* gaseous Se(SiH3)⁺, triplet, cation of: (silyl)selenium: ωB97X-D3(BJ) energy of zero-point vibrations 0.676 eV, minimum harmonic frequency ω_min 313 cm-1, harmonic wavenumber of the highest-frequency mode 2325 cm-1
* gaseous TaCl4(OMe)⁻, doublet, anion of: tetrachloro(methoxo)tantalum: ωB97X-D3(BJ) energy of zero-point vibrations 1.265 eV
* gaseous RuOCl4, name: tetrachlorooxoruthenium: ωB97X-D3(BJ) energy of zero-point vibrations 0.263 eV, minimum harmonic frequency ω_min 66 cm-1, harmonic wavenumber of the highest-frequency mode 1156 cm-1
* gaseous GeH2(iPr)⁻, singlet, anion of: dihydrido(isopropyl)germanium: ωB97X-D3(BJ) energy of zero-point vibrations 2.882 eV
* gaseous ZrMeCl2, name: dichloro(methyl)zirconium: ωB97X-D3(BJ) energy of zero-point vibrations 0.975 eV, minimum harmonic frequency ω_min 41 cm-1, harmonic wavenumber of the highest-frequency mode 3123 cm-1
* gaseous RuF2(NH2)⁻, triplet, anion of: amidodifluororuthenium: ωB97X-D3(BJ) energy of zero-point vibrations 0.763 eV, minimum harmonic frequency ω_min 124 cm-1, harmonic wavenumber of the highest-frequency mode 3548 cm-1
* gaseous Ru(allyl)Cl(CO)3, name: (allyl)tricarbonylchlororuthenium: ωB97X-D3(BJ) energy of zero-point vibrations 2.727 eV
* gaseous BH2(SiH3)⁻, doublet, anion of: (silyl)borane: ωB97X-D3(BJ) energy of zero-point vibrations 1.119 eV, minimum harmonic frequency ω_min 92 cm-1, harmonic wavenumber of the highest-frequency mode 2523 cm-1